Computed values

Calculations on monoclinic La₂AgIn₃ (Cm) with r2SCAN meta-GGA yield a V/N of 27 Å^3/atom.
Calculations on tetragonal NiPdCuGa (I4̄m2) with r2SCAN meta-GGA yield a V/N of 13 Å^3/atom.
With r2SCAN meta-GGA, we obtain for tetragonal LaCu₂GeSi (I4mm) a V/N of 18 Å^3/atom.
With r2SCAN meta-GGA, we obtain for ScAuZn4 (P6/mmm) a V/N of 16 Å^3/atom.
With r2SCAN meta-GGA, we obtain for hexagonal Sc₂Fe₃Ir (P6₃/mmc) a V/N of 15 Å^3/atom.
Calculations on hexagonal Rb₄K₂BiAs (P6̄m2) with r2SCAN+rVV10 yield a V/N of 44 Å^3/atom.
Calculations on monoclinic CsFePuCl₆ (C2) with r2SCAN+U yield a V/N of 35 Å^3/atom.
With r2SCAN meta-GGA, we obtain for cubic TiCo₄Rh (F4̄3m) a V/N of 12 Å^3/atom.